At the LDA level, trigonal HfSe$_{6}$VZr (space group P3m1, #156) shows a density of electronic states g(E) within roughly 0.2 eV on either side of the Fermi level of 0.340 states/eV per atom, a spin polarization ratio near the Fermi energy of 52.57 % and a maximum local spin moment of 1.122 μ_B.
At the PW91 level, tetragonal Cu$_{3}$Ir$_{3}$V$_{2}$ (space group P-4m2, #115) shows a density of electronic states g(E) within roughly 0.2 eV on either side of the Fermi level of 0.952 states/eV per atom.
According to GGA-PBE, Al has a density of electronic states g(E) within roughly 0.2 eV on either side of the Fermi level of 0.409 states/eV per atom, a ⟨v$_{F}$⟩ of 14.19 10⁵ m/s, a Hill shear modulus of 27.86 GPa, a polycrystalline Young's modulus (Hill) of 74.74 GPa, a polycrystalline Poisson's ratio ν (Hill average) of 0.342 and an isotropic aggregate V$_{P}$ of 6.522 km/s. When Al (Fm-3m) is measured, the shear modulus is 27 GPa (99.5% pure), the Young's modulus is 69 GPa (bulk), the Poisson's ratio is 0.345 (isotropic) and the longitudinal speed of sound is 6320 m/s (acoustic wave velocities).
At the LDA level, monoclinic Al$_{4}$Ni (space group C2/m, #12) shows a density of electronic states g(E) within roughly 0.2 eV on either side of the Fermi level of 0.349 states/eV per atom.